Simulation summary

Rh in place of one Al atom 4.4 Å below the Al/Ir-terminated IrAl(110) surface by rev-vdW-DF2 → signed vertical distance of Rh above the clean slab's top atoms -4.38 Å, off-site relaxation distance of rhodium 0.02 Å, nearest-neighbor Rh–Ir distance 2.61 Å, nearest-neighbor Rh–Al distance 2.96 Å, Bader charge of the rhodium atom -0.10 e, maximum host-atom displacement Δr_max 0.08 Å
one adsorbed Ta atom on the bare (10-10) surface of AlN, no reaction with the surface by r2SCAN+rVV10 (remark: this method missed its lab check) → −E_ads, relative to the free atom (positive for stable adsorption) 4.64 eV
Ir_2 cluster on low-cristobalite SiO2(101) with 4.9 single silanol groups per square nanometre, no reaction with the surface by HSE06+D3(BJ)//r2SCAN+rVV10 (remark: the same calculation in r2SCAN+rVV10 missed its lab check; rests on an intact structure that is metastable against reacting with the surface; the flat form isn't level) → energy of the heaped or upright form less the flat-lying form -0.25 eV
gaseous FeOF2, name: difluorooxoiron by ωB97M-V//ωB97X-D3(BJ) (remark: not checked against measurements; a ground state's spin is unsure; spin-contaminated) → adiabatic ionization energy 11.72 eV
the aqueous cleavage of the Si-B bond of Si(OH)3-BH3⁻ (a cluster model of boron-doped silicon) by water, 3 further explicit waters, in pure water, an alternative to the lowest path found, direct path with no adduct by ωB97M-V/C-PCM//B3LYP-D4 (remark: this method missed its lab check) → Gibbs free energy of activation ΔG‡ at 25 °C for the greatest climb from the reactants or any previously reached minimum 142.7 kJ mol⁻¹
amorphous In-Ga-Zn-O (In:Ga:Zn = 1:1:2), O atom (neighbours Ga at 1.79 Å (which has 3 O), Zn at 1.96 Å (4 O), Zn at 2.00 Å (4 O); 2.65 Å from the defect) at an O vacancy (charge +1; the missing O was bonded to 2 Ga and 1 Zn; nearest metals Ga at 1.6 Å, Ga at 2.0 Å, Zn at 2.3 Å, Zn at 3.5 Å and Ga at 3.6 Å) by LAK on r2SCAN geometries (remark: a learned potential made the glass; this form is never the stable one in HSE06) → s-like net spin within the atom's PAW radius 0.004 electrons, p-projected spin density integrated over the atomic PAW sphere 0.070 electrons
Cl–H bond scission of HCl* to Cl* + H* over the Si termination of Mo5Si3(110) by harmonic transition-state theory on optB88-vdW//rev-vdW-DF2 (remark: the same calculation in rev-vdW-DF2 missed its lab check on barriers) → log10(k_1/s⁻¹), forward step, T = 200 °C 11.3, log10(k_1/s⁻¹), forward step, T = 300 °C 11.4, log10(k_1/s⁻¹), forward step, T = 400 °C 11.5, 300 °C reverse rate constant per site at unit coverages, log10(k/s⁻¹) -3.5, log10 of the reactive sticking probability at 300 °C -0.5
gas-phase reaction MoOF4 + SiF(OH)(OSiH3)2 → Mo(OSiF(OSiH3)2)(OH)F4, second reactant: a molecular model of a silanol beside a fluoride; surface modeled: silica by transition-state theory with Eckart tunneling on ωB97M-V//ωB97X-D3(BJ) (remark: not checked against measurements) → log10 of the per-collision reaction probability at 100 °C in the high-pressure limit -19.2, log10 of the per-collision reaction probability at 200 °C in the high-pressure limit -16.8, log10 of the per-collision reaction probability at 300 °C in the high-pressure limit -15.2, log10 of the per-collision reaction probability at 400 °C in the high-pressure limit -14.0
a shorted capacitor of wurtzite Al0.67Sc0.33N (0001) between Al(111) electrodes, 8 cation planes thick, ordered alloy with zigzag chains of the rarer cation, fcc Al strained to fit the film, abrupt single-domain model, with 1/3 N removed for each outermost cation at its top interface, polarized away from the top interface by r2SCAN+rVV10 (remark: not checked against measurements) → out-of-plane zero-field polarization of the structure at the film center, relative to the layered hexagonal phase 107.6 μC cm⁻², displacement field D in the middle of the film 108.6 μC cm⁻², out-of-plane strain at the film centre with respect to bulk constrained to the same in-plane lattice 0.2 %, average out-of-plane polar cation–anion displacement in the bulk 0.50 Å
hcp Ru(10-11) with one adsorbed H atom per cell, cut with its top layer 0.34 Å above the next, 105 Å² surface cell by r²SCAN (remark: not checked against measurements) → fraction of reflected electrons with conserved in-plane wavevector 0.92, fraction of electrons undergoing interband reflection 0.53
amorphous InGaZnO4 of low density (5.53 g/cm³), O atom (neighbours Ga at 1.83 Å (which has 4 O), In at 2.19 Å (6 O), In at 2.21 Å (6 O)), defect-free, quenched sample 3, rearranged to a lower form, 1 eV broadening, energy scale calibrated to ZnO's measured peak by r2SCAN with a full core hole (remark: such values missed their lab check; a learned potential made the glass) → X-ray absorption onset E_onset at the O K edge (0.25 Mb criterion) 531.45 eV, centroid energy of the O K-edge absorption spectrum between 528 and 548 eV 538.22 eV, X-ray absorption peak energy E_p (O K edge, 1st of 2 peaks) 533.5 eV, O K-edge NEXAFS peak energy (2nd peak out of 2) 538.8 eV
B-Nb2O5 [C2/c], arsenic at the niobium position by HSE06 (remark: the carriers may be the host's own; a charge may not be stable; a further charge may be stable) → most positive thermodynamically stable charge state 4 e